r²SCAN+D4 run on AlHg2AgS4 (#121) finished: formation energy = -0.61 eV per atom
DFT (PBEsol) run on Pb3Ge11 (#160), on the lattice of Sn3Ge11 finished: density of states within about 0.4 eV of the Fermi level = 0.145 states/eV per atom